Within r²SCAN+rVV10, SrGaAlSe4 (P4/nbm) (temperature: 600 K) is found to have a lattice thermal conductivity along the a axis of 1.0 W/m·K, a lattice thermal conductivity along [010] of 1.0 W/m·K and a lattice thermal conductivity κl in the c direction of 2.2 W/m·K.
Within HSE06 with spin–orbit coupling, n-type conduction in MgAs4 (P41212) is found to have a thermopower at 300 K for a doping level of 1e+18 cm⁻³ of -580 μV K⁻¹, a thermopower at 300 K for a doping level of 1e+19 cm⁻³ of -382 μV K⁻¹, a thermopower at 300 K for a doping level of 1e+20 cm⁻³ of -188 μV K⁻¹ and a thermopower at 300 K for a doping level of 1e+21 cm⁻³ of -51 μV K⁻¹.
Within r²SCAN, Ca(BF4)2 (C2/m) is found to have an ion-clamped dielectric constant of 1.82, a lattice contribution to the static dielectric constant of 2.04, a refractive index n of 1.35, a birefringence of 0.014, a below-bandgap Fresnel reflectance of 0.022 and a clamped-ion polarisability of 7.25 Å³ per formula unit. When Ca(BF4)2 (Pbca) is measured, the refractive index is 1.36 (single crystal, at 589 nm, middle principal value) and the size of the birefringence is 0.002 (single crystal, at 589 nm).
Within r²SCAN, cubic Na3SbS4 (remark: has imaginary modes) is found to have a wavenumber of the most imaginary phonon mode of -50 cm⁻¹, a maximum phonon frequency of 398 cm⁻¹ and a highest long-wavelength LO phonon frequency ωLO of 398 cm⁻¹.
K2MnF5·H2O (P21/m) was studied in r²SCAN+U and HSE06, where its εs equals 5.9.
TiAl3-type HfGa3 was studied in r²SCAN, where its one-dimensional rms displacement of Hf atoms at 0 K equals 0.029 Å and its one-dimensional rms displacement of Ga atoms at 0 K equals 0.044 Å.
Within r²SCAN, CdSiN2 (Pna21) is found to have an ion-clamped dielectric constant of 5.25, a lattice contribution to the static dielectric constant of 5.46, a refractive index n of 2.29, a birefringence of 0.084, a below-bandgap Fresnel reflectance of 0.154 and a clamped-ion polarisability of 6.64 Å³ per formula unit.
Within r²SCAN with spin–orbit coupling, p-type conduction in AgIn2AsS2 (I-4m2) (remark: The undoped crystal's own electrons and holes change the coefficient by 10 μV/K or more up to 10¹⁹ per cm³ at 600 K and up to 10²⁰ at 900 K, and the second set's often at heavier doping and lower temperature too. Those values, of which some even have their sign reversed, hang on the gap, and on giving electrons and holes the same relaxation time. r2SCAN usually makes a gap too narrow. HSE06 gives these bands a gap of 0.77 eV) is found to have a thermopower at 600 K for a doping level of 1e+18 cm⁻³ of -79 μV K⁻¹, a thermopower at 600 K for a doping level of 1e+19 cm⁻³ of 373 μV K⁻¹, a thermopower at 600 K for a doping level of 1e+20 cm⁻³ of 253 μV K⁻¹ and a thermopower at 600 K for a doping level of 1e+21 cm⁻³ of 105 μV K⁻¹.
Within HSE06 with spin–orbit coupling, n-type conduction in ordered Ga0.25Al0.75N (P-43m) is found to have a thermopower at 900 K for a doping level of 1e+18 cm⁻³ of -620 μV K⁻¹, a thermopower at 900 K for a doping level of 1e+19 cm⁻³ of -422 μV K⁻¹, a thermopower at 900 K for a doping level of 1e+20 cm⁻³ of -230 μV K⁻¹ and a thermopower at 900 K for a doping level of 1e+21 cm⁻³ of -81 μV K⁻¹.
Within r²SCAN, FeCr2SeS3 (Cm) (at 300 K) is found to have a 50% thermal conductivity accumulation frequency at 100 nm grain size of 72 cm⁻¹ and a 90% thermal conductivity accumulation frequency at 100 nm grain size of 172 cm⁻¹.
La4NiCo3O12 (P-1) was studied in r²SCAN+U, where its mean on-site interatomic force constant (IFC) for La equals 170 N/m, its mean on-site interatomic force constant (IFC) for Ni equals 239 N/m, its mean on-site interatomic force constant (IFC) for Co equals 370 N/m and its mean on-site interatomic force constant (IFC) for O equals 162 N/m.
Within r²SCAN, KMgCl3 (P4/mbm) is found to have a cell volume per atom of 24.2 Å3/atom.
Ca2ZnAsN (P21/m) (at 300 K) was studied in r²SCAN, where its lattice thermal conductivity along the a axis equals 4.0 W/m·K, its lattice thermal conductivity along [010] equals 5.3 W/m·K and its lattice thermal conductivity κl in the c direction equals 2.9 W/m·K.
Holes in SrPtGeO5 (C2/c) was studied in r²SCAN with spin–orbit coupling (remark: The undoped crystal's own electrons and holes change the coefficient by 10 μV/K or more up to 10¹⁹ per cm³ at 600 K and up to 10²⁰ at 900 K, and the second set's often at heavier doping and lower temperature too. Those values, of which some even have their sign reversed, hang on the gap, and on giving electrons and holes the same relaxation time. r2SCAN usually makes a gap too narrow. HSE06 gives these bands a gap of 1.90 eV), where its thermopower at 900 K for a doping level of 1e+18 cm⁻³ equals -60 μV K⁻¹, its thermopower at 900 K for a doping level of 1e+19 cm⁻³ equals 118 μV K⁻¹, its thermopower at 900 K for a doping level of 1e+20 cm⁻³ equals 374 μV K⁻¹ and its thermopower at 900 K for a doping level of 1e+21 cm⁻³ equals 191 μV K⁻¹.
NaCuO2 (C2/m) (at 600 K) was studied in r²SCAN, where its lattice heat conductivity equals 8.3 W/m·K, its isotopically pure lattice thermal conductivity equals 8.3 W/m·K, its lattice thermal conductivity at a crystallite size of 100 nm equals 7.0 W/m·K, its lattice thermal diffusivity αL equals 2.4 mm²/s, its volumetric specific heat at constant volume equals 3.39 MJ/(m³ K) and its heat-capacity-weighted phonon–phonon linewidth in per cent of frequency equals 4.6.
RhSn (P213) was studied in HSE06 with spin–orbit coupling, where its intrinsic conductivity normalised by the relaxation time τ at 300 K equals 71 ×10¹⁸ per Ω m s, its intrinsic conductivity normalised by the relaxation time τ at 600 K equals 73 ×10¹⁸ per Ω m s and its intrinsic conductivity normalised by the relaxation time τ at 900 K equals 78 ×10¹⁸ per Ω m s.
Ag3CuIn4Te8 (P-4) was studied in r²SCAN with spin–orbit coupling (remark: The undoped crystal's own electrons and holes change the coefficient by 10 μV/K or more up to 10¹⁸ per cm³ at 600 K and up to 10¹⁹ at 900 K, and the second set's often at heavier doping and lower temperature too. Those values, of which some even have their sign reversed, hang on the gap, and on giving electrons and holes the same relaxation time. r2SCAN usually makes a gap too narrow. HSE06 gives these bands a gap of 0.77 eV), where its intrinsic S at T = 300 K (DOS scattering model) equals -555 μV K⁻¹, its intrinsic S at T = 600 K (DOS scattering model) equals -266 μV K⁻¹ and its intrinsic S at T = 900 K (DOS scattering model) equals -176 μV K⁻¹.
Within r²SCAN+rVV10, BaSbBr (P21/m) is found to have a lattice vibrational free energy at 50 K of 16 meV atom⁻¹, a lattice vibrational free energy at 100 K of 8 meV atom⁻¹, a lattice vibrational free energy at 200 K of -22 meV atom⁻¹, a lattice vibrational free energy at 298 K of -65 meV atom⁻¹, a lattice vibrational free energy at 600 K of -240 meV atom⁻¹ and a lattice vibrational free energy at 1000 K of -533 meV atom⁻¹.
Within r²SCAN, CaO3 (Aea2) is found to have an enthalpy of formation of -1.54 eV/atom.
Within r²SCAN, Ba3MgPt2O9 (P63/mmc) is found to have a dν/dP of the highest-wavenumber mode of 8.0 cm-1/GPa, a Grüneisen constant of the highest-frequency vibration of 1.27, a lowest mode Grüneisen parameter γi, excluding modes below 50 cm-1 of 0.2 and a bulk modulus B of 114 GPa.
SrGe2P2 (P42mc) (temperature: 300 K) was studied in r²SCAN, where its frequency at which the normalised accumulated lattice thermal conductivity reaches 50% equals 37 cm⁻¹ and its frequency at which the normalised accumulated lattice thermal conductivity reaches 90% equals 112 cm⁻¹.
pyrochlore Y2Mn2O7 (temperature: 300 K) was studied in r²SCAN+U, where its lattice heat conductivity equals 6.3 W/m·K, its isotopically pure lattice thermal conductivity equals 6.3 W/m·K, its lattice thermal conductivity at a crystallite size of 100 nm equals 3.9 W/m·K, its lattice thermal diffusivity αL equals 2.3 mm²/s, its volumetric specific heat at constant volume equals 2.79 MJ/(m³ K) and its heat-capacity-weighted phonon–phonon linewidth in per cent of frequency equals 2.4.
Within r²SCAN, SrHfF6 (P21/c) is found to have a root-mean-square displacement of fluorine atoms along a at 298 K of 0.162 Å, a root mean square displacement (RMSD) of F along the crystallographic b axis at 298 K of 0.165 Å and a u_rms of F along c at 298 K of 0.130 Å.
Within r²SCAN, KLiSi2O5 (P21) (remark: signs depend on the cell's orientation) is found to have a r41 of 0.15 pm/V and a r43 of 0.12 pm/V.
AlSiP3 (Pnma) (temperature: 600 K) was studied in r²SCAN, where its 50% thermal conductivity accumulation frequency at 100 nm grain size equals 113 cm⁻¹ and its 90% thermal conductivity accumulation frequency at 100 nm grain size equals 239 cm⁻¹.
Within r²SCAN, BaGa2B2O7 (Cmcm) (temperature: 300 K) is found to have a cubic-to-harmonic force ratio in percent at classical thermal displacements of 15, a four-phonon percentage of the total scattering rate of heat-carrying phonons of 17 and a Wigner coherence term as a percentage of total κL of 8.
MgVO3 (Cmcm) was studied in r²SCAN+U, where its thermal pressure coefficient along the a axis at 300 K equals 0.96 MPa/K, its thermal pressure slope ∂Pth/∂T along b at 300 K equals 0.09 MPa/K and its ∂Pc/∂T at constant strain at 300 K equals 0.73 MPa/K.
N-type conduction in PbSb2O6-type SrSb2O6 (P-31m) was studied in HSE06 with spin–orbit coupling, where its thermopower at 600 K for a doping level of 1e+18 cm⁻³ equals -472 μV K⁻¹, its thermopower at 600 K for a doping level of 1e+19 cm⁻³ equals -278 μV K⁻¹ and its thermopower at 600 K for a doping level of 1e+20 cm⁻³ equals -109 μV K⁻¹.
Bi2GeO5 (Cm) was studied in r²SCAN, where its vibrational frequency with the highest IR intensity equals 386 cm⁻¹, its maximum IR mode intensity equals 1180 km/mol, its total infrared absorption intensity equals 6690 km/mol and its highest polar longitudinal optical phonon frequency equals 782 cm⁻¹.
Cu2Ge3O8 (C2/m) was studied in r²SCAN, where its average vibrational frequency of the copper atoms equals 193 cm⁻¹, its average vibrational frequency of the germanium atoms equals 278 cm⁻¹ and its average vibrational frequency of the oxygen atoms equals 498 cm⁻¹.
Within r²SCAN+rVV10, Ba3GeO (I4/mcm) (remark: has imaginary modes; may be too low, without LO-TO splitting) is found to have a maximum phonon frequency of 327 cm⁻¹.
Within HSE06 with spin–orbit coupling, p-type conduction in LiNbO3-type PbZnO3 (R3c) is found to have a thermopower at 300 K for a doping level of 1e+18 cm⁻³ of 732 μV K⁻¹, a thermopower at 300 K for a doping level of 1e+19 cm⁻³ of 534 μV K⁻¹, a thermopower at 300 K for a doping level of 1e+20 cm⁻³ of 338 μV K⁻¹ and a thermopower at 300 K for a doping level of 1e+21 cm⁻³ of 158 μV K⁻¹.